DFT results

Calculations on polar orthorhombic (Pca21) ZrO2 with Ge on 3.12% of the cation sites and Ti on 3.12% of the cation sites (stress-free, one quasi-random Zr30GeTiO64 cell) with r2SCAN+rVV10 (remark: not checked against measurements) yield an average ion-clamped dielectric constant ε_∞ of 5.08.
Calculations on vacant O site near the boundary between non-crystalline HfO2 and non-crystalline InGaZn4O7 (4.0 Å into the amorphous InGaZn4O7 from interface 1, at a site bonded to 1 In + 3 Zn, Fermi level at the VBM of amorphous InGaZn4O7, against O2 molecules) with r2SCAN (remark: one site in one model; not converged with the cell's size; not checked against measurements) yield a formation energy (q = 0) of 3.74 eV.
With r2SCAN, we obtain for C on Si's site next to F on C's site in 4H-SiC in P63mc (in its lowest form at each charge) (remark: not checked against measurements) a (+1/0) CTL above the VBM of 1.66 eV, a dε(+1/0)/dP, referenced to the VBM of 2 meV/GPa and a linear pressure coefficient of E_CBM − ε(+1/0) of 0 meV/GPa.
With rev-vdW-DF2, we obtain for the dissociation of adsorbed CH2CCH into adsorbed CH2CC and H on Cu(111) a C-H bond length in the transition state (breaking bond) of 1.52 Å, an abs(ν_imag) at the TS, rigid slab of 1112 1/cm, a net adsorbate charge at the transition state from Bader analysis of -0.67 e and a change in forward activation energy on including zero-point energy of -0.17 eV.
With r2SCAN+rVV10, we obtain for the reaction Ti(acac)2* + Hacac(g) → Ti(acac)3* + H* (on O) at a top Ti atom (originally bonded to 5 O) on clean anatase TiO2(101) (1.55 nm² cell) (remark: not checked against measurements; a state may be metastable; crowded by its periodic images) a ΔE of ligand uptake of -0.63 eV.
Calculations on an N atom (bonded to 2 C and Si, and to Ir of the surface; one of 2 alike) of intact adsorbed SiMe2(NMe2)2 on pristine iridium (111) substrate (coverage 0.98 per nm²) with PBEsol ΔSCF on r2SCAN+rVV10 geometries (remark: its lab check passed, but had no case like this) yield a N 1s BE (vs. E_F, one-point calibration to experiment) of 399.70 eV.
With transition-state theory on r2SCAN+rVV10, we obtain for 3-hexyne adsorbed on amorphous WO3 with 4.1 OH per nm² (a model of tungsten's native oxide) (1.46 nm² cell) (remark: not checked against measurements; one patch of a glass that a learned potential made) an Arrhenius activation energy E_a,des for desorption of the intact molecule, T = 250 °C of 0.79 eV, a log10 of the desorption prefactor of the molecularly adsorbed species in s⁻¹ at 250 °C of 16.9, a log10[k_des,mol (s⁻¹)] at 150 °C of 7.5, a log10[k_des,mol (s⁻¹)] at 250 °C of 9.3, a log10[k_des,mol (s⁻¹)] at 350 °C of 10.5 and a log10[k_des,mol (s⁻¹)] at 450 °C of 11.4.
With r2SCAN+rVV10, we obtain for a freestanding HfO2 membrane with (001) faces and 6 cation layers, derived from the monoclinic P21/c polymorph (1×2 cell, bare) (remark: not checked against measurements) a surface stress f_xx (x along the 5.09 Å cell edge, tensile > 0) of -0.29 N/m, a diagonal component of the surface stress tensor perpendicular to the 5.09 Å lattice vector (tension taken as positive) of 2.19 N/m and an absolute off-diagonal component of the surface stress tensor, with one axis along the 5.09 Å cell edge of 0.06 N/m.
Calculations on O_i defect in amorphous In-Ga-Zn oxide, cation ratio In:Ga:Zn = 4:1:1 (at a site where it rests at charge 0 as a peroxide ion, with O bonded to In at 2.22 Å, In at 2.30 Å, In at 2.30 Å, and O bonded to In at 2.16 Å, In at 2.17 Å) with DD-PBE0 (remark: a learned potential made the glass; not checked against measurements, and a related check on crystals missed; one site in one model; includes a lasting rearrangement of the glass) yield a (0/-2) CTL below the CBM of 0.90 eV and a (0/-2) CTL above the VBM of 1.96 eV.
Calculations on HfO2 in the tetragonal P42/nmc structure with Nb replacing 3.12% of the cations and N replacing 1.56% of the anions (stress-free, one quasi-random Hf31NbO63N cell) with HSE06 (remark: not checked against measurements; the tetragonal cell is distorted, and is tetragonal only on average) yield an average ion-clamped dielectric constant ε_∞ of 4.48.
With HSE06 (relaxed in HSE06), we obtain for one H2O inserted into the amorphous Ga2O3 network as either an intact molecule or a pair of hydroxyls (at a site beside a void where it rests at charge 0 as two hydroxyls, with O bonded to Ga at 1.89 Å, Ga at 1.92 Å, and O bonded to Ga at 1.93 Å, Ga at 2.14 Å, Fermi level at the conduction band minimum, against water vapour) (remark: a learned potential made the glass; not checked against measurements, and a related check on crystals missed; without dispersion; one site in one model) a defect formation energy, q = 0 of -1.44 eV.
Calculations on fluorine substituting for oxygen in amorphous InGaZnO4 (at an O site originally bonded to In at 2.05 Å, In at 2.06 Å, In at 2.12 Å) with HSE06 (remark: a learned potential made the glass; not checked against measurements; one site in one model; includes a lasting rearrangement of the glass) yield a (+1/-1) CTL below the CBM of -1.15 eV.
With r2SCAN on r2SCAN+rVV10 geometries, we obtain for an F atom (bonded to Si of the surface; 2.0 Å below the adsorbate-free surface's top heavy atom) of reacted XeF2 (split into Xe (with no bond to the surface) and 2 × F (on Si)) on Cl–Si(100)(2×1) with one Si–Cl bond per dimer atom (coverage 0.85 per nm²) (remark: other products may be lower) a ground-state Bader charge of F of -0.89 e, a net Bader charge of the core-ionized fluorine atom, core-hole charge included of -0.10 e and an adsorbate Bader electron gain in the core-hole state (overstates charge transfer) of 0.20.
With ωB97M-V/SMD//B3LYP-D4 with no outer waters, we obtain for the Ti(PO4)(OH)3(H2O)²⁻ ion in water solution (distorted octahedral, singlet, ligand bound by 2 phosphoryl O; ligand, in any protonation state: phosphate) an E_HOMO of -9.478 eV, an ε_LUMO (orbital may be diffuse) of 0.842 eV, a solvation free energy (continuum model) of -881.9 kJ mol⁻¹ and a dipole moment μ about the centre of mass of 9.51 D.
Calculations on the gas-phase reaction e + GeH(NH2)2 → Ge(NH2)2 + H⁺ + 2e with r2SCAN-D4//ωB97X-D3(BJ) (remark: not checked against measurements) yield a thermodynamic threshold energy at 0 K of 14.91 eV.
With r2SCAN + T-matrix and Boltzmann transport, we obtain for substitutional platinum on the magnesium site in magnesium monoxide (charge +2, no free-carrier scattering, 1e20 defects/cm³) (remark: this method missed its lab check on dopants that give free carriers; the defect's scattering is probably a little low) a mean phonon-defect scattering rate τ⁻¹ at 2 THz from the force-constant perturbation V_K alone of 0.031 ns⁻¹, a mean phonon-defect scattering rate τ⁻¹ at 3 THz from the force-constant perturbation V_K alone of 0.18 ns⁻¹, a mean phonon-defect scattering rate τ⁻¹ at 4 THz from the force-constant perturbation V_K alone of 0.65 ns⁻¹, a mean phonon-defect scattering rate τ⁻¹ at 6 THz from the force-constant perturbation V_K alone of 6.1 ns⁻¹, a mean phonon-defect scattering rate τ⁻¹ at 8 THz from the force-constant perturbation V_K alone of 42 ns⁻¹ and a mean phonon-defect scattering rate τ⁻¹ at 12 THz from the force-constant perturbation V_K alone of 160 ns⁻¹.
With transition-state theory on optB88-vdW//r2SCAN+rVV10, we obtain for the reaction C4H9* + NH3 → C4H10 + NH2* at a full inhibitor layer of butanethiol (bound by BuSH → C4H9* + S* + ½ H2; 2.7 per nm²) on bare W(110) (1.48 nm² cell, gas at 10 Pa) (remark: r2SCAN+rVV10 missed its lab check on layers' densities and losses; includes a rearrangement of the surface; the loss may only thin the layer) a common logarithm of the net per-site reaction rate in s⁻¹ at 150 °C, competition from other reactions ignored of -4.5, a common logarithm of the net per-site reaction rate in s⁻¹ at 250 °C, competition from other reactions ignored of -3.3, a common logarithm of the net per-site reaction rate in s⁻¹ at 350 °C, competition from other reactions ignored of -2.5 and a common logarithm of the net per-site reaction rate in s⁻¹ at 450 °C, competition from other reactions ignored of -1.9.
Calculations on Cu on Ti's site in Al3Ti in I4/mmm (D022 structure) with RPBE + defect scattering theory (remark: not checked against measurements) yield an isotropic average of the dilute-limit defect resistivity per at.% of 45.0 μΩ cm per at.%.
With scalar-relativistic r2SCAN, we obtain for an isolated B⁰–Zr⁰ atom pair (lowest electronic state found, relative to the separate atoms) (remark: not checked against measurements; r2SCAN's free Zr atom has a configuration that isn't the lowest in CCSD(T)) a pair potential V(r) at r = 0.7 Å of 161.8 eV, a pair potential V(r) at r = 0.8 Å of 98.47 eV, a pair potential V(r) at r = 0.9 Å of 59.19 eV, a pair potential V(r) at r = 1 Å of 35.35 eV, a pair potential V(r) at r = 1.1 Å of 21.03 eV and a pair potential V(r) at r = 1.2 Å of 11.94 eV.
With transition-state theory on rev-vdW-DF2//r2SCAN+rVV10, we obtain for the reaction AlMe2(OiPr) → AlMe(OiPr)* + Me* (AlMe2(OiPr) = isopropoxodimethylaluminium) at a full inhibitor layer of (dimethylamino)trimethylsilane (bound by SiMe3(NMe2) → SiC5H14N* + ½ H2; 1.9 per nm²), less one molecule per cell, on clean (0001) surface of ruthenium (1.57 nm² cell, gas at 10 Pa) (remark: not checked against measurements; an unconfirmed saddle; with estimated vibrations) a log10 of the rate constant of the reverse reaction in s⁻¹ at 250 °C of 9.2 and a log10 of the reaction probability at 250 °C of 0.0.
Calculations on Ge-site-doped SiGe (F-43m) with 7.3×10²⁰ Bi atoms per cm³ (3.12% of that sublattice) (ordered alloy, periodic array of neutral dopants, at the undoped r2SCAN lattice, no spin-orbit coupling) with TASK on r2SCAN geometries (remark: not checked against measurements) yield an rms electron–defect scattering matrix element of the dopant multiplied by supercell volume Ω, for q = 0.57 Å⁻¹ at 0.04 eV from the conduction band edge of 40 eV Å³.
With r2SCAN, we obtain for defect complex V_O + 2 F near the heterointerface of an amorphous Al2O3 film on amorphous In3GaZn2O8 (6.7 Å into the amorphous In3GaZn2O8 from interface 2) (remark: one site in one model; the defect moves or rebonds away from this site; a lower structure may be missing; not checked against measurements) a total detachment energy of 2 F to free atoms, Fermi level at the valence band edge of amorphous In3GaZn2O8 of 5.06 eV, a total binding energy with respect to 2 isolated F atoms (positive = stable), Fermi level at the middle of the a-In3GaZn2O8 band gap of 6.24 eV and a binding energy of 2 F relative to free atoms (positive = bound), with the Fermi level at the conduction band minimum of amorphous In3GaZn2O8 of 7.42 eV.
With DD-PBE0, we obtain for a substitutional fluorine impurity (F_O) in amorphous In-Ga-Zn-O of composition In:Ga:Zn = 3:1:2 (at an O site originally bonded to In at 2.07 Å, In at 2.13 Å, In at 2.15 Å, Fermi level at the conduction band minimum, against ½F2 and ½O2) (remark: a learned potential made the glass; not checked against measurements; one site in one model) a defect formation energy, q = +1 of -1.41 eV.
Calculations on gaseous PCl2(SH)⁺ (doublet, cation of: dichloro(sulfanyl)phosphine) with ωB97X-D3(BJ) yield a Hirshfeld charge of the phosphorus atom of 0.39 e, a Hirshfeld partial charge on each chlorine atom of 0.15 e, a total Hirshfeld charge of the mercapto group of 0.31 e, a Hirshfeld atomic spin population of phosphorus of 0.50, a Hirshfeld spin population ρ_spin of each Cl of 0.15 and a Hirshfeld spin population on the sulfanyl ligand of 0.24.
With r2SCAN, we obtain for fcc lanthanum metal (r2SCAN structure) (remark: the structure isn't fully relaxed; the lattice has imaginary phonons at 295 K in one or more functionals) a ρ₀λ figure of merit in the constant-mean-free-path approximation of 8.10 ×10⁻¹⁶ Ω m².
With r2SCAN+rVV10, we obtain for a Hf atom (in H7HfIN3Si; bonded to 3 N, and to 4 N of the surface) of the adsorbed product of the step Hf-N-H* + SiH2I2 → Hf-N-SiH2I* + HI (earlier: HfCl4 binds at N-H and loses Cl as HCl, then NH3 replaces the grafted group's Cl with NH2, releasing HCl (three times)) on β-Si3N4 (0001) with surface densities of 6.0 nm⁻² for NH2 and 6.0 nm⁻² for NH (coverage 0.67 per nm²) (remark: the product may have lower forms) a distance from Hf to its nearest bonded N neighbour of 2.12 Å, a largest bond length d(Hf–N) of 2.15 Å, a minimum adsorbate–substrate bond length d(Hf–N) of 2.16 Å, a longest Hf–N bond length to the surface of 2.76 Å and a z coordinate relative to the highest non-hydrogen atom of the slab without adsorbate of 0.7 Å.
With transition-state theory on r2SCAN+rVV10, we obtain for the reaction Ru(dmbd)(CO)3 → Ru(dmbd)(CO)2* + CO (Ru(dmbd)(CO)3 = tricarbonyl(2,3-dimethylbutadiene)ruthenium) at a full inhibitor layer of (dimethylamino)trimethylsilane (bound by SiMe3(NMe2) + H* → SiC3H9* + C2H7N; 2.8 per nm²), less one molecule per cell, on amorphous SiO2 surface with an OH density of 4.1 nm⁻² (1.45 nm² cell, gas at 10 Pa) (remark: not checked against measurements; from a constrained structure, not a true saddle; one patch of a glass that a learned potential made; the constraint may raise the top; the slab has a lower form; the true top may be higher; with estimated vibrations) a log10 of the prefactor of the reaction from the adsorbed state in s⁻¹ at 250 °C of 11.1 and a log10 of the rate constant from the adsorbed state in s⁻¹ at 250 °C of -16.5.
With r2SCAN, we obtain for an O atom (bonded to 2 Ga and 1 Zn; 2.63 Å from the defect) at an O vacancy holding one H (charge -1; as H on metal; the missing O was bonded to 2 Ga and 2 Zn; nearest metals Ga at 1.8 Å, Ga at 2.2 Å, Zn at 2.4 Å, Zn at 2.6 Å and Zn at 2.9 Å) in amorphous 1:3:6 indium-gallium-zinc oxide (remark: not checked against measurements; a learned potential made the glass; metals trap two of the electrons, and in HSE06 such forms are almost never as stable as charge +1; without the cell's charged background, about 0.2 eV higher per unit of positive charge; with the core hole its sign may differ) an initial-state O 1s binding energy relative to the average for oxygen in the defect-free film of 0.22 eV and an initial-state O 1s core-level shift (CLS) from the same atom's binding energy in the pristine structure of 0.25 eV.
With PBE0-D3(BJ), we obtain for the gas-phase reaction SiF3(dmae) → SiF3 + dmae (dmae: 2-dimethylaminoethoxo) a length of the Si-O bond to the dissociating ligand before dissociation of 1.640 Å, a length of the Si-N bond to the dissociating ligand before dissociation of 2.206 Å, a sum of Wiberg-Mayer bond orders to the leaving ligand of 1.07, a QTAIM charge of the leaving ligand in the reactant of -0.73 e and a vertical bond dissociation energy, electronic energy only of 589 kJ mol⁻¹.
Calculations on pyridine adsorbed on a free monolayer of WS2 (coverage 0.72 per nm², intact) with r2SCAN+rVV10 in VASP (remark: not checked against measurements) yield an E_ad (negative values indicate attraction to the surface) of -0.48 eV.
With PBE0-D3(BJ)//ωB97X-D3(BJ), we obtain for the gas-phase dissociative electron attachment e⁻ + MoO2Cl(OEt) → MoO2(OEt)⁻ + Cl (remark: not checked against measurements) a thermodynamic threshold energy at 0 K of 2.61 eV.
Calculations on cleavage of hydrogen from surface-bound Si3H8, with SiH3SiH2SiH2 and H both staying adsorbed, on NbSi2(10-12) terminated by silicon with r2SCAN+rVV10//rev-vdW-DF2 (remark: the same calculation in rev-vdW-DF2 missed its lab check; it probably has a faster way to split) yield an activation barrier relative to the adsorbed reactant of 0.04 eV and an E_a,app (from the gas-phase reactant) of -1.55 eV.